Simulation summary

H_{i} in Si (net spin 0 μB at charge +1 and 1 μB at charge 0) was studied in HISS (remark: one charge is never the lowest (negative U)), where its mass-weighted displacement ΔQ between the charge states (+1/0) equals 0.61 amu^½ Å and its largest displacement of an atom between the charge states (+1/0) equals 0.05 Å.
Within LAK on r²SCAN geometries, an O atom (bonded to 1 In, 1 Ga and 2 Zn at 1.87 to 2.27 Å) in InGaZnO4 with an amorphous structure (defect-free, quenched sample 7) (remark: such values missed their lab check; a learned potential made the glass) is found to have a quadrupole coupling C_Q of ¹⁷O of 2.98 MHz.
Within ωB97M-V//PBE0-D3(BJ), gaseous TaF (remark: spin-orbit coupling is treated only roughly) is found to have a ground-state spin multiplicity of 3.
Within r²SCAN, an O atom (bonded to 1 In, 1 Ga and 2 Zn; 2.98 Å from the defect) at interstitial H (charge -1; as H on metal; nearest metals Ga at 1.6 Å, Zn at 2.1 Å, Zn at 3.0 Å, In at 3.2 Å and Zn at 3.3 Å) in amorphous 1:1:2 indium-gallium-zinc oxide (remark: not checked against measurements; a learned potential made the glass; usually not the lowest form at this charge; includes a lasting rearrangement of the glass; without the cell's charged background, about 0.2 eV higher per unit of positive charge; with the core hole its sign may differ) is found to have an initial-state O 1s binding-energy shift (relative to its element's mean in the defect-free film) of 0.15 eV and an initial-state O 1s binding-energy shift (relative to the same atom without the defect) of -0.11 eV.
the third TS of the aqueous GaCl2(H2O)-AsH2 + HCl reaction (Ga-As bond-breaking pathway, cluster model of GaAs) (3 further explicit waters, etchant at 1 mol/L, its parts already together, a path on which the metal first binds the new group; at this point: Ga-As breaks) was studied in B3LYP-D4/C-PCM, where its Ga-As distance (bond to the leaving group) equals 2.983 Å and its magnitude of the imaginary frequency equals 59 cm-1.
Within LAK on r²SCAN geometries, interstitial H (charge 0; as H on metal; nearest metals Zn at 1.8 Å, Zn at 1.8 Å, Zn at 2.9 Å, Zn at 3.1 Å and In at 3.6 Å) in amorphous InZnO_x (In/Zn = 1/1) (remark: not checked against measurements; a learned potential made the glass; this form is never the stable one in HSE06) is found to have a standard deviation of the whole ESR pattern from In, Ga and H hyperfine splittings of 15.5 mT, a standard deviation of the whole ESR pattern from In, Ga and H hyperfine splittings (without the nucleus that adds most) of 9.0 mT and a participation ratio of the spin (as a share of a cell of about 160 atoms) of 0.046.
The etch step (*NH)2(*O)Si(OH) + H2O(g) → (*NH)(*O)Si(OH)2 + *NH2 (H2O breaking the Si-N back bond) on amorphous Si2N2O with NH2, OH and NH surface densities of 1.7, 3.4 and 3.4 nm⁻², respectively (at the Si that starts bonded to O at 1.62, O at 1.66, N at 1.70 and N at 1.73 Å, whose 1.73 Å bond breaks, 1.18 nm² cell) was studied in rev-vdW-DF2//r²SCAN+rVV10 (remark: not checked against measurements; one patch of a glass that a learned potential made; one site of one small amorphous model; the surface is metastable, as it has a lower form), where its adsorption energy before reaction (negative if bound) equals -0.68 eV and its reaction energy (from the separated reactants to the product, at the best site found) equals -0.85 eV.
Within r²SCAN on r²SCAN+rVV10 geometries, one CO molecule in amorphous carbon-doped silicon oxide (SiCOH) with a methyl/Si molar ratio of unity (represented by Si22C22O33H66) (at one cell's bottleneck, centred 1.75 Å from the nearest atom of the undisturbed glass, closest contact C to H 2.43 Å) (remark: not checked against measurements; the glass is a bond-switching model; what the saddle joins is unconfirmed; the top is approximate, as no saddle converged) is found to have a barrier to permeation (highest point of the easiest path through the glass, relative to the free gas) of 0.23 eV and a barrier to diffusion (highest point of the easiest path through the glass, relative to the lowest site) of 0.26 eV.
A Ga atom (bonded to 5 O; 3.79 Å from the defect) at an O vacancy (charge +2; the missing O was bonded to 3 Ga; nearest metals Ga at 2.2 Å, Ga at 2.4 Å, Ga at 2.7 Å, Ga at 3.4 Å and Ga at 3.5 Å) in amorphous Ga2O3 was studied in LAK on r²SCAN geometries (remark: such values missed their lab check; a learned potential made the glass), where its quadrupole coupling C_Q of ⁷¹Ga equals 18.9 MHz.
Within B2GP-PLYP-D3(BJ)//ωB97X-D3(BJ), the process NbOF2(g) + e⁻ → NbF2(g) + O⁺(g) + 2e⁻ (remark: not checked against measurements) is found to have a thermochemical threshold energy at 0 K of 21.03 eV.
Within transition-state theory on rev-vdW-DF2//r²SCAN+rVV10, the reaction [C4H9O3P]H* + MoCl5 → [C4H9O3P]MoCl4* + HCl at a full inhibitor layer of butylphosphonic acid (bound by BuPO3H2 + OH* → PC4H10O3* + H2O; 5.6 per nm²) on Cu2O(100) with 5.6 bridging OH per nm² (a model of copper's native oxide) (1.43 nm² cell, gas at 10 Pa) (remark: not checked against measurements; from a constrained structure, not a true saddle; the adsorbed precursor is ionized, so this holds only at about one per cell; the final products' energy is unknown; with estimated vibrations) is found to have a log10 of the net rate per site in s⁻¹, ignoring competing reactions (250 °C) of -43.1, a log10 of the net rate per site in s⁻¹, ignoring competing reactions (400 °C) of -33.4 and a log10 of the net rate per site in s⁻¹, ignoring competing reactions (550 °C) of -27.2.
Within ωB97X-D3(BJ), gaseous TiCpCl2⁺ (singlet, cation of: dichloro(cyclopentadienyl)titanium) is found to have a zero-point energy of 2.412 eV.
Within transition-state theory on optB88-vdW//r²SCAN+rVV10, HfCl4 adsorbed on a full inhibitor layer of acetic acid (bound by AcOH → C2H3O2* + H*; 3.2 per nm²), less one molecule per cell, on clean (001) surface of C54-type TiSi2 (1.57 nm² cell, gas at 10 Pa) (remark: not checked against measurements; the slab has a lower form; with estimated vibrations) is found to have a log10 of the equilibrium fractional coverage by the intact molecule, ignoring reactions (250 °C) of 0.0.
Within r²SCAN+rVV10, perovskite LaLuO3 ((001) film at 0% biaxial strain, space group Pnma) (remark: not checked against measurements) is found to have a mean bond length of La of 2.485 Å, a shortest bond of La of 2.366 Å, an effective coordination number of La of 5.8, a largest displacement of La from its ideal site of 0.30 Å, a mean bond length of Lu of 2.188 Å and a shortest bond of Lu of 2.176 Å.
The reaction O-Hf(NEtMe)3* + O → O-Hf(NEtMe)2(NMeCHMe)* + OH (hydrogen abstraction by a radical; following O-H* + Hf(NEtMe)4 → O-Hf(NEtMe)3* + HNEtMe; the grafted Hf is bonded to two O of the surface) on monoclinic HfO2(-111) with hydroxyl coverages of 2.3 OH/nm² (terminal) and 2.3 OH/nm² (bridging) (1.31 nm² cell) was studied in rev-vdW-DF2//r²SCAN+rVV10 (remark: not checked against measurements), where its reaction energy (from the separated reactants to the separated products) equals -0.79 eV and its reaction energy (from the separated reactants to the separated products, at the best site found) equals -0.86 eV.
Within CCSD(T)//ωB97X-D3(BJ), the gas-phase dissociative ionization e⁻ + PH2(SiMe3) → PH(SiMe3)⁺ (rearranged) + H + 2 e⁻ (remark: not checked against measurements) is found to have a thermochemical threshold energy at 0 K of 10.72 eV.